First-principles data

* LaRuC2 in Cmcm: GGA-PBEsol volume 14 Å3/atom
* 6H-SiC in P63mc, +1.8% shear strain between [11-20] and [1-100]: optB88-vdW computed bandgap 2.0 eV [expt.: unstrained SiC (6H, P63mc): band gap = 2.86 eV (298 K, indirect)]
* PbCd2ZnSe4 in Pm: SevenNet-l3i5 (machine-learned potential) lowest optical-branch frequency at the BZ center (negative for an imaginary mode) 20.85 cm⁻¹
* RhYH6 in R-3m, -1% uniaxial strain along [0001]: GGA-PBEsol volume 8 Å3/atom